First-principles data

Pb4SSeTe2 in Pm was studied in rev-vdW-DF2, where its me* equals 0.15 m_0.
Within PBE, Pb5S2Se3 in R-3m, no. 166 (+0.5% [11-20] uniaxial strain) (remark: doubtful) is found to have a me* of 0.14 m_0.
Within PBE+D3, Ba3In2O3Se3 in Imm2, no. 44 is found to have a me* of 0.33 m_0.
In3GaTe2Se2 in F222, no. 22 was studied in r2SCAN (remark: doubtful: the gap is so narrow that the bands may be inverted), where its me* equals 0.20 m_0.
Within PBE, K2La2Zr3O10 in I4/mmm, no. 139 is found to have a me* of 1.13 m_0.
Within LDA, GaCdInO4 in R3m (at 7.5 GPa) is found to have a me* of 0.19 m_0.
CdHgZn3Te5 in Cc, no. 9 was studied in PBEsol, where its me* equals 0.05 m_0.
Within mBJ, Ag2MgHgAs2S6 in P1 (-1.5% uniaxial strain along [100]) is found to have a me* of 0.67 m_0.
YScInAlO6 in R3, no. 146 (+3% [1-100] uniaxial strain) was studied in SCAN, where its me* equals 0.46 m_0.
SnAsO3 in Fm-3m, no. 225 was studied in PBEsol, where its me* equals 0.24 m_0.
YSc5In2N8 in R3m, no. 160 (+3% [11-20] uniaxial strain) was studied in PBE (remark: doubtful), where its me* equals 0.53 m_0.
GaAlPAs in Pmm2, no. 25 (-2.4% [010] uniaxial strain) was studied in WC, where its me* equals 0.32 m_0.